Task: estimate the r2SCAN molecular dynamics result for the recoil ejection of O from the surface of initially clean Ru(10-10) surface with O at a coverage of 2.2 × 10¹⁴ cm⁻² (one trajectory with 6.315 eV imparted along the outward normal to the topmost atom, O, held to the surface by 3 O-Ru bonds, 0.92 nm² surface cell at 0 K).
Answer: force on O at 6.38 fs (positive back toward the surface) 4.32 eV/Å, force on O at 14.24 fs (positive back toward the surface) 3.05 eV/Å, force on O at 24.53 fs (positive back toward the surface) 1.80 eV/Å, force on O at 37.46 fs (positive back toward the surface) 1.07 eV/Å, force on O at 55.93 fs (positive back toward the surface) 0.50 eV/Å and force on O at 76.79 fs (positive back toward the surface) 0.21 eV/Å